DFT results

compound & symmetry & case & theory & result & experimental value \\
\hline
orthorhombic intermetallic FeRuGa$_6$ & Pmn2$_1$, no. 31 & - & hybrid DFT (HSE06) & mass density 7.239 g cm⁻³; mean nearest-neighbour (NN) spacing 2.386 angstrom; unit cell dimension a 6.594 angstrom; unit-cell parameter b 6.323 angstrom; c-axis length 6.330 angstrom; average distance from Fe to its 9 nearest neighbors 2.471 angstrom & - \\
hexagonal nickel boride NiB & P6$_3$/mmc, no. 194 & - & DFT (r2SCAN) & mass density 6.873 g cm⁻³; mean nearest-neighbour (NN) spacing 1.924 angstrom; unit cell dimension a 3.347 angstrom; c-axis length 3.461 angstrom; mean bond length between the Ni site and its 6 nearest neighbours 2.117 angstrom & NiB (CrB type, Cmcm): density = 7.13 g/cm³ \\
cubic intermetallic BaSrAuAg & F-43m, no. 216 & - & DFT (r2SCAN) & mass density 7.162 g cm⁻³; mean nearest-neighbour (NN) spacing 3.417 angstrom; unit cell dimension a 7.891 angstrom; mean bond length between the Au site and its 8 nearest neighbours 3.417 angstrom & - \\
orthorhombic intermetallic RuRhAl & Cmcm, no. 63 & - & DFT (r2SCAN) & mass density 9.238 g cm⁻³; mean nearest-neighbour (NN) spacing 2.530 angstrom; unit cell dimension a 4.248 angstrom; unit-cell parameter b 8.690 angstrom; c-axis length 4.498 angstrom; mean bond length between the Rh site and its 14 nearest neighbours 2.794 angstrom & - \\
Zr5Ga & Cmmm & - & DFT (r2SCAN) & mass density 6.760 g cm⁻³; mean nearest-neighbour (NN) spacing 3.087 angstrom; unit cell dimension a 4.382 angstrom; unit-cell parameter b 13.48 angstrom; c-axis length 4.372 angstrom; mean bond length between the Ga site and its 12 nearest neighbours 3.092 angstrom & - \\
tetragonal intermetallic TiPt$_3$ & I4/mmm, no. 139 & - & DFT (r2SCAN) & mass density 17.39 g cm⁻³; mean nearest-neighbour (NN) spacing 2.757 angstrom; unit cell dimension a 3.899 angstrom; c-axis length 7.953 angstrom; mean bond length between the Ti site and its 12 nearest neighbours 2.775 angstrom & - \\
trigonal NbTi$_2$C$_2$N & P3m1, no. 156 & - & DFT (r2SCAN) & mass density 6.064 g cm⁻³; mean nearest-neighbour (NN) spacing 2.153 angstrom; unit cell dimension a 3.085 angstrom; c-axis length 7.533 angstrom; mean bond length between the Nb site and its 6 nearest neighbours 2.203 angstrom & - \\
cubic titanium indium nitride Ti$_3$InN & Pm-3m, no. 221 & -1% (001) biaxial strain & DFT (r2SCAN) & mass density 6.136 g cm⁻³; mean nearest-neighbour (NN) spacing 2.257 angstrom; shortest N nearest-neighbour distance 2.070 angstrom; maximum first-shell bond length around nitrogen 2.152 angstrom; ε$_{zz}$ (z normal to the (001) plane) 2.921 % & unstrained Ti3InN (cubic, Pm-3m): density = 6.15 g/cm³ (X-ray density) \\